Task: estimate the r²SCAN+rVV10 result for MgTeO4 [P2/c, No. 13].
Answer: elongation of the crystal's equilibrium form 1.37, flatness of the minimum-surface-energy crystal shape 1.08, Wulff area ratio A_{hkl}/A_total for the dominant form 35 %, weighted surface energy γ̄ (Wulff shape) 1.32 J/m², nanoparticle formation energy (size 5 nm) -1.728 eV/atom and sphericity of the Wulff shape 0.92

Task: estimate the r2SCAN meta-GGA result for CoIr7 [Fm-3m].
Answer: elongation of the crystal's equilibrium form 1, flatness of the minimum-surface-energy crystal shape 1, Wulff area ratio A_{hkl}/A_total for the dominant form 67 %, weighted surface energy γ̄ (Wulff shape) 2.63 J/m², nanoparticle formation energy (size 5 nm) 0.298 eV/atom and sphericity of the Wulff shape 0.93

Q: What does r²SCAN+rVV10 give for Sc5GeS5 [C2/m, No. 12]?
A: The elongation of the crystal's equilibrium form is 1.02, the flatness of the minimum-surface-energy crystal shape is 1.07, the Wulff area ratio A_{hkl}/A_total for the dominant form is 34 %, the weighted surface energy γ̄ (Wulff shape) is 0.837 J/m², the nanoparticle formation energy (size 5 nm) is -1.854 eV/atom and the sphericity of the Wulff shape is 0.82.

Task: estimate the r²SCAN+rVV10 result for Tb4P3S [I4/mmm, No. 139].
Answer: elongation of the crystal's equilibrium form 1.03, flatness of the minimum-surface-energy crystal shape 1, weighted surface energy γ̄ (Wulff shape) 0.98 J/m², nanoparticle formation energy (size 5 nm) -1.867 eV/atom, sphericity of the Wulff shape 0.81 and area fraction of {001} facets in the Wulff shape 32.6 %

Task: estimate the r²SCAN+rVV10 result for TaSe4 [P4/mcc, No. 124].
Answer: elongation of the crystal's equilibrium form 2.11, flatness of the minimum-surface-energy crystal shape 1, Wulff area ratio A_{hkl}/A_total for the dominant form 41 %, weighted surface energy γ̄ (Wulff shape) 0.273 J/m², nanoparticle formation energy (size 5 nm) -0.516 eV/atom and sphericity of the Wulff shape 0.87

Q: What does r2SCAN meta-GGA give for TaGa2 [Cmcm, No. 63]?
A: The elongation of the crystal's equilibrium form is 1.07, the flatness of the minimum-surface-energy crystal shape is 1.06, the Wulff area ratio A_{hkl}/A_total for the dominant form is 44 %, the weighted surface energy γ̄ (Wulff shape) is 1.71 J/m², the nanoparticle formation energy (size 5 nm) is -0.013 eV/atom and the sphericity of the Wulff shape is 0.94.

Q: What does r²SCAN+D4 give for 1T-PtSe2 [P-3m1, No. 164]?
A: The elongation of the crystal's equilibrium form is 1, the flatness of the minimum-surface-energy crystal shape is 5.25, the Wulff area ratio A_{hkl}/A_total for the dominant form is 69 %, the weighted surface energy γ̄ (Wulff shape) is 0.37 J/m², the nanoparticle formation energy (size 5 nm) is -0.348 eV/atom and the sphericity of the Wulff shape is 0.58.

Task: estimate the r2SCAN meta-GGA result for Mn23B6 [Fm-3m, No. 225].
Answer: elongation of the crystal's equilibrium form 1, flatness of the minimum-surface-energy crystal shape 1, weighted surface energy γ̄ (Wulff shape) 2.07 J/m², nanoparticle formation energy (size 5 nm) 0.029 eV/atom, sphericity of the Wulff shape 0.96 and area fraction of {100} facets in the Wulff shape 0.0 %

Task: estimate the r2SCAN meta-GGA result for TaNi9Sb2 [P4/mmm, No. 123].
Answer: elongation of the crystal's equilibrium form 1, flatness of the minimum-surface-energy crystal shape 1.22, weighted surface energy γ̄ (Wulff shape) 1.61 J/m² and nanoparticle formation energy (size 5 nm) -0.003 eV/atom

Task: estimate the r2SCAN meta-GGA result for MgTi4N5 [Immm, No. 71].
Answer: elongation of the crystal's equilibrium form 1.02, flatness of the minimum-surface-energy crystal shape 1.001, Wulff area ratio A_{hkl}/A_total for the dominant form 67 %, weighted surface energy γ̄ (Wulff shape) 1.41 J/m², nanoparticle formation energy (size 5 nm) -1.677 eV/atom and sphericity of the Wulff shape 0.81

Task: estimate the r²SCAN+rVV10 result for Cu2HgSnS4 [I-42m].
Answer: elongation of the crystal's equilibrium form 1, flatness of the minimum-surface-energy crystal shape 1.16, Wulff area ratio A_{hkl}/A_total for the dominant form 29 %, weighted surface energy γ̄ (Wulff shape) 0.57 J/m², nanoparticle formation energy (size 5 nm) -0.293 eV/atom and sphericity of the Wulff shape 0.95

Task: estimate the r2SCAN meta-GGA result for CaRhIn4 [Pmma].
Answer: elongation of the crystal's equilibrium form 1.09, flatness of the minimum-surface-energy crystal shape 1.006, Wulff area ratio A_{hkl}/A_total for the dominant form 38 %, weighted surface energy γ̄ (Wulff shape) 0.87 J/m², nanoparticle formation energy (size 5 nm) -0.366 eV/atom and sphericity of the Wulff shape 0.96